Computed values

Task: estimate the r2SCAN result for germanium-doped AlSb (F-43m) with a dopant concentration of 5.4×10²⁰ atoms/cm³ (3.12% of the aluminum replaced) (periodic array of neutral dopants, at the undoped r2SCAN+rVV10 lattice, no spin-orbit coupling) (remark: not checked against measurements).
Answer: energy of the L valley above the CBM (undoped) 0.229 eV, height of the zone-center valley above the bottom of the conduction band in the pure host 0.626 eV and dopant-induced change in the offset of the zone-center conduction valley from the band edge -0.045 eV

Q: What does r2SCAN give for SiGe (F-43m) with Mg on 6.25% of the Si sites (1.5×10²¹ cm⁻³) (ordered alloy, periodic array of neutral dopants, at the undoped r2SCAN lattice, no spin-orbit coupling) (remark: not checked against measurements)?
A: The energy of the L valley above the CBM (undoped) is 0.421 eV.

Task: estimate the HSE06 on r2SCAN geometries result for ZnTe (F-43m) with 6.25% of the Te atoms replaced by As (1.1×10²¹ cm⁻³) (periodic array of neutral dopants, at the undoped r2SCAN+rVV10 lattice, no spin-orbit coupling) (remark: not checked against measurements).
Answer: energy of the L valley above the CBM (undoped) 0.398 eV and change with doping in the height of the L valley above the conduction band edge 0.047 eV

Task: estimate the LAK on r2SCAN geometries result for copper-doped ZnTe (F-43m) with a dopant concentration of 5.6×10²⁰ atoms/cm³ (3.12% of the zinc replaced) (periodic array of neutral dopants, at the undoped r2SCAN+rVV10 lattice, no spin-orbit coupling) (remark: not checked against measurements).
Answer: energy of the L valley above the CBM (undoped) 0.255 eV and change with doping in the height of the L valley above the conduction band edge 0.002 eV